When 4H-GaN is calculated with HSE06, the theoretical minimum direct band gap is 3.06 eV and the theoretical SOC-corrected band gap is 3.06 eV. In the lab, GaN (2H, P63mc) shows a band gap of 3.39 eV (direct) and a band gap of 3.4 eV.
We ran r²SCAN on Dy3Cu3Sb4 (I-43d, no. 220) and found that its ρ is 8.92 g/cm^3 and its energy relative to competing phases is -5 meV/atom.
We ran r²SCAN on Ti2NbB6 (P6/mmm, no. 191) and found that its heat of formation is -1.0 eV/atom.
When CdZn3Sb2Te3 (P2221, no. 17) is calculated with r2SCAN+rVV10, the bulk modulus is 46 GPa.